Formula	Symmetry	System	Theory	Remark	Result
CoNi₃Si₈	Pmmm, no. 47	Sn dopant on a Si site (next to 1 Co and 3 Ni), 1 in 16	optB88-vdW	-	electronic DOS in a window of about ±0.4 eV centered on the Fermi energy 0.237 states/eV per atom
NbSn₃S₈	-	2D form	r2SCAN	doubtful	electronic DOS in a window of about ±0.4 eV centered on the Fermi energy 0.265 states/eV per atom
Ta₂VC₃	C2/m, no. 12	Ti dopant on a Ta site, 1 in 10	r2SCAN	-	electronic DOS in a window of about ±0.4 eV centered on the Fermi energy 0.393 states/eV per atom
TiSi2-type titanium digermanide	-	-	PBE	-	electronic DOS in a window of about ±0.4 eV centered on the Fermi energy 0.373 states/eV per atom
ordered Sn₀.₁₂₅Ge₀.₈₇₅	Amm2, no. 38	Sb dopant on a Sn site, 1 in 4	GFN1-xTB (tight binding)	-	electronic DOS in a window of about ±0.4 eV centered on the Fermi energy 0.136 states/eV per atom
HfSc₃N₄	Pm3̄m, no. 221	-	WC	doubtful	electronic DOS in a window of about ±0.4 eV centered on the Fermi energy 0.143 states/eV per atom
CsGaRe₂O₆	P4/mmm, no. 123	N dopant on an O site (4-fold site), 16.7% N	PBEsol	-	electronic DOS in a window of about ±0.4 eV centered on the Fermi energy 0.475 states/eV per atom; maximum local spin moment 0.363 Bohr magnetons
IrCoAl₂	P4/mmm, no. 123	-	LDA	-	electronic DOS in a window of about ±0.4 eV centered on the Fermi energy 0.349 states/eV per atom; maximum local spin moment 0.001 Bohr magnetons
TiV₂W₃N₆	Imm2, no. 44	-	LAK	-	electronic DOS in a window of about ±0.4 eV centered on the Fermi energy 0.357 states/eV per atom
B2 CoAl	Pm-3m	neutral Co-on-Al antisite, 32-atom cell	r2SCAN	-	electronic DOS in a window of about ±0.4 eV centered on the Fermi energy 0.437 states/eV per atom; electron spin polarization in an energy window around E_F 27.84 %; total spin magnetic moment of the cell 6.715 Bohr magnetons; maximum local spin moment 2.179 Bohr magnetons
TiNbSi₄	Amm2, no. 38	neutral Ti vacancy, 30-atom cell	vdW-DF-cx	-	electronic DOS in a window of about ±0.4 eV centered on the Fermi energy 0.331 states/eV per atom
ZrTiS₃Se	P3m1, no. 156	-	r2SCAN	-	electronic DOS in a window of about ±0.4 eV centered on the Fermi energy 0.201 states/eV per atom
CsEuSi4	Pmmm	In substituting for Si (8-fold site), 1 in 16	PBEsol	-	electronic DOS in a window of about ±0.4 eV centered on the Fermi energy 1.400 states/eV per atom; electron spin polarization in an energy window around E_F 73.60 %; total spin magnetic moment of the cell 27.37 Bohr magnetons; maximum local spin moment 6.635 Bohr magnetons
Hf₂TiCN₂	P3̄m1, no. 164	-	rSCAN	-	electronic DOS in a window of about ±0.4 eV centered on the Fermi energy 0.315 states/eV per atom
ordered Ta₀.₅Nb₀.₅N	Imm2, no. 44	B dopant on a N site (next to 4 Nb and 2 Ta), 5% B	r2SCAN+SOC	doubtful	electronic DOS in a window of about ±0.4 eV centered on the Fermi energy 0.204 states/eV per atom
EuPtAl₃	Fmm2, no. 42	-	PBEsol+U	-	electronic DOS in a window of about ±0.4 eV centered on the Fermi energy 0.509 states/eV per atom; electron spin polarization in an energy window around E_F 8.07 %; maximum local spin moment 6.697 Bohr magnetons